Calculated properties

Crystal & Case & Functional & Remark & ⁷¹Ga quadrupolar coupling constant C_Q [MHz] \\
\hline
amorphous In-Ga-Zn oxide (In:Ga:Zn = 1:3:2) & Ga atom (bonded to 4 O; 2.28 Å from the defect) at interstitial H (charge -1; as H on metal; nearest metals In at 1.7 Å, Zn at 1.9 Å, Ga at 2.3 Å, Ga at 2.9 Å and In at 3.3 Å) & HSE06 on r²SCAN geometries & such values missed their lab check; a learned potential made the glass; usually not the lowest form at this charge & 22.2 \\
amorphous InGaZnO4 of low density (5.24 g/cm³) & Ga atom (bonded to 4 O at 1.81 to 1.89 Å) (the lower in coupling of 2 such), defect-free, quenched sample 2 & r²SCAN with semicore states & such values missed their lab check; a learned potential made the glass & -9.5 \\